Simulation summary

* Al4Mo2O9 (P-3c1), carriers: electrons: HSE (remark: or more, without spin-orbit coupling) HSE06 electron effective mass along the heaviest direction 50 m_e
* Al₂Ga₄O₉ (C2/m), carriers: electrons: HSE HSE06 electron effective mass along the heaviest direction 0.55 m_e, assured conduction-band density of states effective mass at the HSE06 level 0.37 m_e, minimum vertical separation between the two lowest conduction bands near the CBM (HSE06) 0.79 eV, minimum vertical separation between the two lowest conduction bands near the CBM (HSE06, up to 5 eV) 0.79 eV